PBE run on AgCo in P-6m2 (remark: doubtful: it includes the strain energy of another functional's geometry) finished: ΔH_f = 0.5 eV per atom